Calculated properties

[HSE06] Pd2AuSn4 (C2/m): density of states within about 0.4 eV of the Fermi level = 0.315 states/eV per atom